{"compound": "WMoTe4 (tungsten molybdenum telluride)", "space_group": "Pmn21", "system": "nanosheet, thickness of 2 layers", "method": "PBE+D3(BJ)", "near-Fermi-level density of states (DOS, window half-width ≈ 0.2 eV) [states/eV per atom]": 0.233}
{"compound": "ZrTiO4 (zirconium titanium oxide)", "space_group": "P2/c", "system": "(0 0 1) surface, 10.3 Å thick film", "method": "DFT (PBE)", "γ_surf [J/m2]": 0.95}
{"compound": "S4SiSn", "space_group": "P-4m2", "system": "neutral Si-on-S antisite defect (next to 2 Si), 24-site supercell, all Δμ = 0 relative to the elemental phases", "method": "DFT-LDA", "ΔE_f [eV]": 2.84}
{"compound": "(1 1 0) GeTe4Zr surface", "space_group": "Cmc21", "system": "7.7 Å thick film", "method": "DFT (PBE)", "electron affinity [eV]": 4.30}
{"compound": "(0 1 0) Ga2S2Se surface", "space_group": "Cc", "system": "9.8 Å thick film", "method": "rev-vdW-DF2", "electron affinity [eV]": 4.67}
{"compound": "PdAu2", "space_group": "I4/mmm", "method": "DFT-LDA", "mean atomic volume [Å³/atom]": 15.7}
{"compound": "(1 0 0) CaHfO2Te surface", "space_group": "I4mm", "system": "3.8 Å thick film", "method": "DFT (r2SCAN)", "calculated band-gap energy [eV]": 2.02}
{"compound": "HfNi2Sb", "space_group": "P63/mmc", "system": "(10-10) surface, 11.0 Å film", "method": "RPBE", "calculated band-gap energy [eV]": 0.00}
{"compound": "pyrargyrite Ag3S3Sb", "system": "Pb at the Sb position, 1 out of 4", "method": "SevenNet-l3i5+D3(BJ) (machine-learned potential)", "substitution energy E_sub [eV]": -0.21}
{"compound": "Janus SSeSn", "space_group": "P3m1", "system": "nanosheet, thickness of 2 layers", "method": "DFT-LDA", "conduction-band effective mass [m_0]": 0.32}
{"compound": "(10-10) Ge3Si surface", "space_group": "P63mc", "system": "d_slab = 13.6 Å, hydrogen termination", "method": "PBE+D3(BJ)", "ionization potential [eV]": 4.32}
{"compound": "(11-20) As2B3Sb surface", "space_group": "P3m1", "system": "5.2 Å thick film", "method": "PET-OMAD-S+D3(BJ) (machine-learned potential)", "γ_surf [J/m2]": 1.76}
{"compound": "(1 1 1) L12 Pd3Sn surface", "space_group": "Pm-3m", "system": "4.7 Å thick film", "method": "DFT (PBE)", "γ_surf [J/m2]": 1.11}
{"compound": "Ta-W-Mo compound TaWMo", "space_group": "P3m1", "method": "DFT (PBE)", "near-Fermi-level density of states (DOS, window half-width ≈ 0.4 eV) [states/eV per atom]": 0.502}
{"compound": "Ni2InSb (nickel indium antimonide)", "space_group": "Pmn21", "system": "(1 0 0) surface, 3.8 Å thick film", "method": "DFT (PBEsol)", "near-Fermi-level density of states (DOS, window half-width ≈ 0.2 eV) [states/eV per atom]": 0.736}
{"compound": "S5Te3W4", "system": "nanosheet", "method": "DFT (PBE)", "remark": "doubtful: it includes the strain energy of another functional's geometry", "formation energy from the elements [eV atom⁻¹]": -0.46}